Computed values

crystal & space group & system & method & result & experimental value \\
\hline
orthorhombic FeUSi & Pnma, #62 & - & r2SCAN meta-GGA & density 10.77 g/cm3; E_hull (compound itself excluded from the hull) -2 meV/atom; cohesion energy 5.29 eV atom⁻¹; N(EF) 0.74 per eV per atom & - \\
Ho2NiSi3 & Fmmm & - & r2SCAN meta-GGA & density 7.24 g/cm3; E_hull (compound itself excluded from the hull) -20 meV/atom; N(EF) 0.41 per eV per atom & - \\
LaRhGe & P21/c & - & r2SCAN meta-GGA & density 7.95 g/cm3; E_hull (compound itself excluded from the hull) -1 meV/atom; cohesion energy 5.40 eV atom⁻¹; N(EF) 0.27 per eV per atom & - \\
tetragonal BiNi2Ho5 & I4/mcm, #140 & - & r2SCAN meta-GGA & density 9.88 g/cm3; E_hull (compound itself excluded from the hull) 17 meV/atom; N(EF) 0.79 per eV per atom & - \\
tetragonal Y3Si6N11 & P4bm, #100 & - & r2SCAN meta-GGA & density 4.12 g/cm3; E_hull (compound itself excluded from the hull) -44 meV/atom; cohesion energy 6.19 eV atom⁻¹ & - \\
monoclinic ZnBF5 & C2/c, #15 & - & r2SCAN meta-GGA & density 3.40 g/cm3; E_hull (compound itself excluded from the hull) 0 meV/atom; cohesion energy 4.57 eV atom⁻¹ & - \\
monoclinic HgAgS & C2/m, #12 & - & r2SCAN meta-GGA & density 7.80 g/cm3; E_hull (compound itself excluded from the hull) 3 meV/atom; cohesion energy 2.25 eV atom⁻¹ & - \\
cubic Ir6La4O19 & I23, #197 & nonmagnetic calculation & r2SCAN meta-GGA & density 8.95 g/cm3; cohesion energy 5.77 eV atom⁻¹; N(EF) 0.567 per eV per atom & - \\
orthorhombic AlY2Ge & Amm2, #38 & - & r2SCAN meta-GGA & density 4.84 g/cm3; E_hull (compound itself excluded from the hull) 19 meV/atom; cohesion energy 4.73 eV atom⁻¹; N(EF) 0.34 per eV per atom & - \\
Gd2S3-type scandium oxide & - & - & r2SCAN meta-GGA & density 4.44 g/cm3; E_hull (compound itself excluded from the hull) 151 meV/atom; cohesion energy 7.02 eV atom⁻¹ & Sc2O3 (Ia-3): cohesive energy 7.07 eV per atom (heats of formation); Sc2O3 (cubic, Ia-3): density 3.864 g/cm³ (298 K) \\
rhombohedral TaLi6RbO6 & R-3m, #166 & - & r2SCAN+rVV10 & density 4.77 g/cm3; E_hull (compound itself excluded from the hull) -32 meV/atom; cohesion energy 4.98 eV atom⁻¹ & - \\
triclinic LaAsSe4 & P-1, #2 & - & rev-vdW-DF2 & density 5.15 g/cm3; E_hull (compound itself excluded from the hull) 169 meV/atom & - \\
tetragonal IrNi2 & I4/mmm, #139 & - & r2SCAN meta-GGA & density 14.24 g/cm3; E_hull (compound itself excluded from the hull) 73 meV/atom; cohesion energy 5.42 eV atom⁻¹; N(EF) 1.01 per eV per atom & - \\
antifluorite rubidium sulfide & - & - & r2SCAN+rVV10 & density 2.95 g/cm3; E_hull (compound itself excluded from the hull) -423 meV/atom; cohesion energy 2.81 eV atom⁻¹ & density 2.913 g/cm³, cohesive energy 2.75 eV per atom (heats of formation) \\
triclinic Al3Ca3N5 & P-1, #2 & - & r2SCAN+rVV10 & density 3.13 g/cm3; E_hull (compound itself excluded from the hull) -5 meV/atom; cohesion energy 5.26 eV atom⁻¹ & - \\
orthorhombic Tl2GeO3 & Cmc21, #36 & - & r2SCAN+rVV10 & density 8.24 g/cm3; E_hull (compound itself excluded from the hull) 5 meV/atom; cohesion energy 4.23 eV atom⁻¹ & - \\
orthorhombic LiGaS2 (lithium thiogallate) & Pna21, #33 & - & r2SCAN+rVV10 & density 2.95 g/cm3; E_hull (compound itself excluded from the hull) -97 meV/atom; cohesion energy 3.89 eV atom⁻¹ & density 2.94 g/cm³ (calculated X-ray density) \\
orthorhombic Mg4Te3S & Pmm2, #25 & - & r2SCAN meta-GGA & density 3.47 g/cm3; E_hull (compound itself excluded from the hull) 39 meV/atom; cohesion energy 3.25 eV atom⁻¹ & - \\
orthorhombic InCoHf & Cmcm, #63 & - & r2SCAN meta-GGA & density 10.67 g/cm3; E_hull (compound itself excluded from the hull) 69 meV/atom; cohesion energy 4.76 eV atom⁻¹; N(EF) 0.38 per eV per atom & - \\
hexagonal CuErSi & P63/mmc, #194 & - & r2SCAN meta-GGA & density 7.99 g/cm3; E_hull (compound itself excluded from the hull) -58 meV/atom; N(EF) 0.35 per eV per atom & - \\
monoclinic TaSc5C4 & C2/m, #12 & - & r2SCAN meta-GGA & density 5.07 g/cm3; E_hull (compound itself excluded from the hull) -1 meV/atom; cohesion energy 6.53 eV atom⁻¹; N(EF) 0.31 per eV per atom & - \\
monoclinic W12CrSc11O48 & P2/m, #10 & - & r2SCAN+U & density 6.99 g/cm3; E_hull (compound itself excluded from the hull) 1 meV/atom & - \\
orthorhombic Pt2LuGe & Cmcm, #63 & - & r2SCAN meta-GGA & density 15.18 g/cm3; E_hull (compound itself excluded from the hull) -33 meV/atom; cohesion energy 5.97 eV atom⁻¹; N(EF) 0.30 per eV per atom & - \\
hexagonal Hg3Pd2K & P6/mmm, #191 & - & r2SCAN meta-GGA & density 9.98 g/cm3; E_hull (compound itself excluded from the hull) 19 meV/atom; cohesion energy 2.00 eV atom⁻¹; N(EF) 0.37 per eV per atom & - \\
fluorite-type strontium chloride & Fm-3m, #225 & - & r2SCAN meta-GGA & density 3.08 g/cm3; cohesion energy 4.32 eV atom⁻¹ & density 3.05 g/cm³ (given as specific gravity), cohesive energy 4.23 eV per atom (heats of formation) \\
tetragonal RhCeSi3 & I4mm, #107 & - & r2SCAN meta-GGA & density 6.22 g/cm3; E_hull (compound itself excluded from the hull) -46 meV/atom; cohesion energy 5.54 eV atom⁻¹; N(EF) 0.41 per eV per atom & - \\
Y2FeCrO6 & P21/c & - & r2SCAN+rVV10 & density 5.77 g/cm3; E_hull (compound itself excluded from the hull) 6 meV/atom; cohesion energy 6.51 eV atom⁻¹ & - \\
PdB2O4 & I-42d & - & r2SCAN meta-GGA & density 4.91 g/cm3; E_hull (compound itself excluded from the hull) -10 meV/atom; cohesion energy 5.97 eV atom⁻¹ & density 4.92 g/cm³ (CuB2O4 type, single crystal, calculated from lattice parameters, X-ray) \\
TiNb2Mo & Fm-3m & - & r2SCAN meta-GGA & density 8.03 g/cm3; E_hull (compound itself excluded from the hull) 51 meV/atom; cohesion energy 5.82 eV atom⁻¹; N(EF) 1.05 per eV per atom & - \\
orthorhombic ZnCoZr & Cmcm, #63 & - & r2SCAN meta-GGA & density 7.87 g/cm3; E_hull (compound itself excluded from the hull) 20 meV/atom; cohesion energy 4.24 eV atom⁻¹; N(EF) 0.53 per eV per atom & - \\
HgZn3S4 & Pmn21 & - & r2SCAN meta-GGA & density 5.19 g/cm3; E_hull (compound itself excluded from the hull) 16 meV/atom; cohesion energy 2.87 eV atom⁻¹ & - \\
Zr8C2O & C2/m & - & r2SCAN meta-GGA & density 6.40 g/cm3; E_hull (compound itself excluded from the hull) 62 meV/atom; cohesion energy 6.68 eV atom⁻¹; N(EF) 0.48 per eV per atom & - \\